2H-WSe2, silicon atom occupying a tungsten lattice site (Si_W), 1 out of 8 by BEEF-vdW → substitutional energy 3.58 eV
In5As3Sb2 (C2/m, #12), (100) surface plane, slab thickness = 9.3 Å by r2SCAN → work function 4.59 eV
RhPt2Bi4 (C2/m, #12), (001) surface plane, slab thickness = 18.2 Å by vdW-DF2 → near-Fermi-level density of states (DOS, window half-width ≈ 0.2 eV) 0.537 states/eV per atom
Pb8Se5S (C2/m, #12) by HISS → calculated energy gap 0.00 eV